First-principles data

Y₅Sc₂B₁₃ (Pm, #6)
functional: DFT-PBE
formation energy from the elements: -0.55 eV/atom

Ba2Ca2As2Te (R-3m)
functional: r2SCAN+rVV10
formation energy from the elements: -1.61 eV/atom

Rb₃CrF₆ (Fm3̄m, #225)
functional: r2SCAN+U+rVV10
formation energy from the elements: -3.10 eV/atom

cubic perovskite PbMnO₃
functional: DFT-r2SCAN
formation energy from the elements: -1.63 eV/atom